Computed values

r2SCAN gives MgCr2O4 (Fd-3m) an absorption length at 30.4 nm (TDDFT) of 15.6 nm, an absorption length at 58.4 nm (TDDFT) of 7.4 nm, a 30.4 nm reflectivity calculated with time-dependent DFT of 0.85 % and a 58.4 nm reflectivity calculated with time-dependent DFT of 9.7 %.
r2SCAN predicts that Mn2Fe5Al (I4/mmm) has an absorption length at 30.4 nm (TDDFT) of 27.0 nm, an absorption length at 58.4 nm (TDDFT) of 10.4 nm, a 30.4 nm reflectivity calculated with time-dependent DFT of 0.39 % and a 58.4 nm reflectivity calculated with time-dependent DFT of 9.3 %.
r2SCAN gives Co4MnS8 (C2/m) an absorption length at 30.4 nm (TDDFT) of 54.2 nm, an absorption length at 58.4 nm (TDDFT) of 8.0 nm, a 30.4 nm reflectivity calculated with time-dependent DFT of 0.46 % and a 58.4 nm reflectivity calculated with time-dependent DFT of 26.8 %.
r2SCAN gives CdCr4Se8 (F-43m) an absorption length at 30.4 nm (TDDFT) of 97.6 nm, an absorption length at 58.4 nm (TDDFT) of 16.4 nm, a 30.4 nm reflectivity calculated with time-dependent DFT of 0.11 % and a 58.4 nm reflectivity calculated with time-dependent DFT of 8.3 %.
r2SCAN predicts that TiRhAl5 (P4/mmm) has an absorption length at 30.4 nm (TDDFT) of 28.7 nm, an absorption length at 58.4 nm (TDDFT) of 36.0 nm, a 30.4 nm reflectivity calculated with time-dependent DFT of 0.27 % and a 58.4 nm reflectivity calculated with time-dependent DFT of 4.7 %.
r2SCAN gives CdSiP2 (I-42d) an absorption length at 30.4 nm (TDDFT) of 40.9 nm, an absorption length at 58.4 nm (TDDFT) of 24.7 nm, a 30.4 nm reflectivity calculated with time-dependent DFT of 0.18 % and a 58.4 nm reflectivity calculated with time-dependent DFT of 5 %.
r2SCAN predicts that Ir11Zn6B5 (Pmm2) has an absorption length at 30.4 nm (TDDFT) of 12.6 nm, an absorption length at 58.4 nm (TDDFT) of 5.9 nm, a 30.4 nm reflectivity calculated with time-dependent DFT of 1.99 % and a 58.4 nm reflectivity calculated with time-dependent DFT of 21.3 %.
r2SCAN predicts that Al2AsP (P-4m2) has an absorption length at 30.4 nm (TDDFT) of 176.8 nm, an absorption length at 58.4 nm (TDDFT) of 67.0 nm, a 30.4 nm reflectivity calculated with time-dependent DFT of 0.13 % and a 58.4 nm reflectivity calculated with time-dependent DFT of 4.4 %.
r2SCAN predicts that magnesium niobate (MgNb2O6) (Pbcn) has an absorption length at 30.4 nm (TDDFT) of 12.0 nm, an absorption length at 58.4 nm (TDDFT) of 8.2 nm, a 30.4 nm reflectivity calculated with time-dependent DFT of 1.11 % and a 58.4 nm reflectivity calculated with time-dependent DFT of 8.6 %.
r2SCAN gives SrLaMgRuO6 (Pc) an absorption length at 30.4 nm (TDDFT) of 17.7 nm, an absorption length at 58.4 nm (TDDFT) of 8.1 nm, a 30.4 nm reflectivity calculated with time-dependent DFT of 1.71 % and a 58.4 nm reflectivity calculated with time-dependent DFT of 7.2 %.
r2SCAN gives MnTiSe4 (P2/m) an absorption length at 30.4 nm (TDDFT) of 59.7 nm, an absorption length at 58.4 nm (TDDFT) of 17.7 nm, a 30.4 nm reflectivity calculated with time-dependent DFT of 0.06 % and a 58.4 nm reflectivity calculated with time-dependent DFT of 11.2 %.
r2SCAN gives CoBe4 (I4/m) an absorption length at 30.4 nm (TDDFT) of 51.0 nm, an absorption length at 58.4 nm (TDDFT) of 13.0 nm, a 30.4 nm reflectivity calculated with time-dependent DFT of 0.45 % and a 58.4 nm reflectivity calculated with time-dependent DFT of 18.5 %.
r2SCAN gives Mn2PdS4 (Fd-3m) an absorption length at 30.4 nm (TDDFT) of 37.9 nm, an absorption length at 58.4 nm (TDDFT) of 10.3 nm, a 30.4 nm reflectivity calculated with time-dependent DFT of 0.34 % and a 58.4 nm reflectivity calculated with time-dependent DFT of 16.7 %.
r2SCAN predicts that AlMo4S8 (F-43m) has an absorption length at 30.4 nm (TDDFT) of 25.8 nm, an absorption length at 58.4 nm (TDDFT) of 8.7 nm, a 30.4 nm reflectivity calculated with time-dependent DFT of 0.23 %, a 58.4 nm reflectivity calculated with time-dependent DFT of 27.4 % and a ratio of the absorption depth at 30.4 nm to that at 58.4 nm of 3.0.
r2SCAN gives Ba2MnS3 (Pnma) an absorption length at 30.4 nm (TDDFT) of 79.4 nm, an absorption length at 58.4 nm (TDDFT) of 7.9 nm, a 30.4 nm reflectivity calculated with time-dependent DFT of 0.44 % and a 58.4 nm reflectivity calculated with time-dependent DFT of 12.6 %.
r2SCAN gives Heusler Ni2MnSb an absorption length at 30.4 nm (TDDFT) of 18.5 nm, an absorption length at 58.4 nm (TDDFT) of 14.5 nm, a 30.4 nm reflectivity calculated with time-dependent DFT of 0.47 % and a 58.4 nm reflectivity calculated with time-dependent DFT of 6.5 %.
r2SCAN predicts that EuIrZn2 (Cmcm) has an absorption length at 30.4 nm (TDDFT) of 16.4 nm, an absorption length at 58.4 nm (TDDFT) of 13.8 nm, a 30.4 nm reflectivity calculated with time-dependent DFT of 1.1 % and a 58.4 nm reflectivity calculated with time-dependent DFT of 2.84 %.
r2SCAN predicts that Hf5N2 (C2/c) has an absorption length at 30.4 nm (TDDFT) of 4.9 nm, an absorption length at 58.4 nm (TDDFT) of 16.7 nm, a 30.4 nm reflectivity calculated with time-dependent DFT of 5.62 % and a 58.4 nm reflectivity calculated with time-dependent DFT of 8.1 %.
r2SCAN gives MnIrCl6 (Fm-3m) an absorption length at 30.4 nm (TDDFT) of 76.2 nm, an absorption length at 58.4 nm (TDDFT) of 10.8 nm, a 30.4 nm reflectivity calculated with time-dependent DFT of 0.32 % and a 58.4 nm reflectivity calculated with time-dependent DFT of 9.3 %.
r2SCAN predicts that CsCeSiSe4 (P212121) has an absorption length at 30.4 nm (TDDFT) of 102.9 nm, an absorption length at 58.4 nm (TDDFT) of 16.2 nm, a 30.4 nm reflectivity calculated with time-dependent DFT of 0.31 % and a 58.4 nm reflectivity calculated with time-dependent DFT of 4.89 %.
r2SCAN predicts that Cu3Mg2SbO6 (R-3c) has an absorption length at 30.4 nm (TDDFT) of 19.2 nm, an absorption length at 58.4 nm (TDDFT) of 9.1 nm, a 30.4 nm reflectivity calculated with time-dependent DFT of 0.64 %, a 58.4 nm reflectivity calculated with time-dependent DFT of 9 % and a ratio of the absorption depth at 30.4 nm to that at 58.4 nm of 2.11.
r2SCAN gives manganese thiochromite (MnCr2S4) (C2/m) an absorption length at 30.4 nm (TDDFT) of 83.1 nm, an absorption length at 58.4 nm (TDDFT) of 11.2 nm, a 30.4 nm reflectivity calculated with time-dependent DFT of 0.19 % and a 58.4 nm reflectivity calculated with time-dependent DFT of 19.3 %.
r2SCAN gives zinc blende GeSi an absorption length at 30.4 nm (TDDFT) of 104.8 nm, an absorption length at 58.4 nm (TDDFT) of 87.4 nm, a 30.4 nm reflectivity calculated with time-dependent DFT of 0.10 % and a 58.4 nm reflectivity calculated with time-dependent DFT of 4 %.
r2SCAN predicts that Fe4Ir (I4/m) has an absorption length at 30.4 nm (TDDFT) of 15.8 nm, an absorption length at 58.4 nm (TDDFT) of 6.2 nm, a 30.4 nm reflectivity calculated with time-dependent DFT of 1.23 % and a 58.4 nm reflectivity calculated with time-dependent DFT of 16.8 %.
r2SCAN gives Tm2Ir9B6 (P6/mmm) an absorption length at 30.4 nm (TDDFT) of 12.1 nm, an absorption length at 58.4 nm (TDDFT) of 5.9 nm, a 30.4 nm reflectivity calculated with time-dependent DFT of 2.58 % and a 58.4 nm reflectivity calculated with time-dependent DFT of 20.2 %.
r2SCAN gives cubic perovskite barium ruthenate (Pm-3m) an absorption length at 30.4 nm (TDDFT) of 16.7 nm, an absorption length at 58.4 nm (TDDFT) of 4.6 nm, a 30.4 nm reflectivity calculated with time-dependent DFT of 1.94 % and a 58.4 nm reflectivity calculated with time-dependent DFT of 17.4 %.
r2SCAN predicts that Sr3PuO6 (R-3) has an absorption length at 30.4 nm (TDDFT) of 15.7 nm, an absorption length at 58.4 nm (TDDFT) of 12.2 nm, a 30.4 nm reflectivity calculated with time-dependent DFT of 1.8 % and a 58.4 nm reflectivity calculated with time-dependent DFT of 3.47 %.